First-principles data

EtOH adsorbed on fluorinated bixbyite Y2O3(111), with 9.3 F per nm², undissociated, 0.52 molecules/nm² by r²SCAN+rVV10 (remark: one of several forms of this termination) → min. d(O–Y), adsorbate O to surface Y 2.39 Å, maximum change in C–O bond length upon adsorption 0.016 Å